DFT results

the reaction Al(C2H5)(Cp)* → Al(Cp)* + C2H5* on Al/Cu-terminated θ-CuAl2(101); rev-vdW-DF2; d_TS(Al-C), breaking bond 2.16 Å; magnitude of the imaginary frequency at the transition state in the rigid-slab approximation 55 1/cm; Bader charge on the adsorbate in the transition state (net) 0.20 e; ZPE correction to E_a,fwd -0.02 eV